Simulation summary

When BaPaHfSiN3 (Cmcm) is calculated with r²SCAN+rVV10, the net magnetic moment is 0.0 μB per atom. We ran r²SCAN+U+rVV10 on rhombohedral Cu1 O3 Ta1 (R-3c) and found that its shear modulus is 84 GPa and its Young's modulus is 225 GPa. We ran DFT-r2SCAN on the (0001) surface of rhombohedral B2 Ce1 In1 O6 (R-3) and found that its surface energy is 1.1 J/m². We ran DFT-r2SCAN on the (001) surface of monoclinic F5 Ga1 Zn1 (C2/c) (remark: may be polar) and found that its surface energy is 1.0 J/m². We ran DFT-r2SCAN on rhombohedral Al8 Ba1 Ni7 (R3m) (non-spin-polarized) and found that its formation energy is -0.6 eV per atom. We ran r²SCAN+rVV10 on TlBaCaY(C2O4)4·8H2O (I-4) and found that its volume is 11 Å³ per atom. We ran DFT-r2SCAN on cubic Al12 Cd4 Mg13 (I-43m) and found that its density is 3.14 g/cm³, its energy above competing phases is 66 meV/atom, its cohesive energy is 2.38 eV/atom and its states at Fermi level is 0.30 per eV per atom. We ran the study of adsorption in HSE06 (starting from r²SCAN+rVV10's structures) on the (10-10) surface of trigonal I6 Li2 Pa1 (P-31c) (slab: large) and found that its adsorption energy of CO by HSE06 is -0.17 eV. We ran DFT-r2SCAN on triclinic Mg10 O13 V2 (P-1) and found that its shear modulus is 123 GPa and its Young's modulus is 295 GPa. We ran DFT-r2SCAN on SnGe2 (Imma) and found that its formation energy is 0.1 eV per atom. When G-phase V6Ni16Si7 is calculated with DFT-r2SCAN, the net magnetic moment is 0.1 μB per atom. We ran r²SCAN+rVV10 on the (021) surface of LaI2Br (Cmcm) and found that its ionization potential is 6.7 eV.